First-principles data

ordered In0.5Ga0.5As, As knock-on, CuAu-ordered ZB, first shell 2 Ga and 2 In, 144 atoms per supercell, 0 K, recoil direction [1 -0.03 0.14], 47° off the closest bond, b = 1.8 Å from the Ga atom 4.5 Å downstream, single run, ER = 11.9 eV
functional: r2SCAN molecular dynamics
closest approach between any gallium atom and any indium atom in the cell: 2.59 Å
shortest In-In interatomic distance in the supercell during the trajectory: 2.91 Å